Simulation summary

| Formula | System | Functional | Remark | E$_{segr}$ vs the same defect in bulk CuAl$_{2}$ (<0 = bound) [eV] |
|---|---|---|---|---|
| diffusion of the interstitial H along the coincidence interface of Al-terminated θ-CuAl2(001) with two sheets of graphene | commensurate 3:20 surface cells, θ = 15°, ε(graphene) = 3.5%, -0.4% | rev-vdW-DF2 | the same calculation in r2SCAN missed its lab check; an idealized interface | -0.33 |
| diffusion of the interstitial O along the coincidence interface of Al-terminated θ-CuAl2(001) with TiN(001) | 1:4 coincidence cell, rotation angle 0°, TiN strained by 0.3% and 0.3% | r²SCAN | this method missed its lab check; an idealized interface | -0.26 |